Calculated properties

optB88-vdW predicts that the (11-20) facet of FePt₂Ni₂ (R3m) (6.6 Å film) has a density of states within about 0.2 eV of the Fermi level of 1.380 states/eV per atom, a spin polarisation near the Fermi level of -59.26 % and a largest spin moment on one atom of 3.167 μB.

PET-MAD-S 1.6 (machine-learned potential) gives AgCu (Cmmm) a lowest optical phonon at the zone centre (negative if imaginary) of 74.72 cm⁻¹.

HSE06 gives a film with its surfaces parallel to the (100) planes of ordered W₀.₅Mo₀.₅ (about 8 Å thick, with Ta for the outermost Mo) a density of states within about 0.2 eV of the Fermi level of 0.624 states/eV per atom.

r²SCAN predicts that the (001) facet of Rb₂PdH₂ (I4/mmm) (12.7 Å film) has a surface energy of 0.11 J/m2.

HSE06 predicts that Ag2AlGaS2Te2 (C2) has a formation energy of -0.57 eV/atom.

r2SCAN+D3(BJ) gives SnZnTe₂ (P6₃mc) an electron effective mass of 0.29 m_e.

r²SCAN predicts that the (110) facet of Ti₄NiZn (P4/mmm) (8.4 Å film) has a density of states within about 0.2 eV of the Fermi level of 0.829 states/eV per atom and a largest spin moment on one atom of 1.157 μB.

PBEsol gives Mo_{Ru}× in Mo₃Ru (Pm-3n) (32-atom cell) a density of states within about 0.4 eV of the Fermi level of 1.009 states/eV per atom.

r²SCAN predicts that a neutral Ti vacancy (site 1 of 2) in Al4Ti3C6 (R-3m) (52-atom cell) has a mean outward shift of the defect site's first shell of neighbours of 0.089 Å and a largest shift of a host atom of 0.089 Å.

PBEsol gives the (10-10) facet of Y₄Ag₂ZnAl (R-3m) (5.8 Å film) a density of states within about 0.2 eV of the Fermi level of 0.938 states/eV per atom.

HSE06 predicts that Ge_{P} in wurtzite indium phosphide (1 in 18) (remark: doubtful: it includes the strain energy of another functional's geometry) has a substitution energy of 1.98 eV.

r²SCAN gives Mg_{Ca} in CaNbPd₆ (P4/mmm) (1 in 4) a substitution energy of 0.16 eV.

HSE06 predicts that Co_{Al} in YAP (yttrium orthoaluminate) (1 in 8) (remark: doubtful: two programs disagree under PBEsol) has a calculated widest gap near the Fermi level of 3.212 eV, a calculated gap between filled and empty levels of 3.212 eV, a net spin moment of the cell of 4 μB and a largest spin moment on one atom of 3.167 μB.

r²SCAN gives the (100) facet of Cs₂PbF₂Cl₂ (I4/mmm) (12.2 Å film) a surface energy of 0.21 J/m2.

WC gives a neutral Cu interstitial in galena (PbS) (Fm-3m) (32-atom cell, Pb-rich) (remark: doubtful: it includes the strain energy of another functional's geometry) a formation energy of 1.33 eV.

LDA predicts that a 2D sheet of vanadium pentoxide (P2₁/c) (2 layers) has an electron affinity of 6.65 eV. Experimentally, V2O5 (Pmmn) has an electron affinity of 6.46 eV.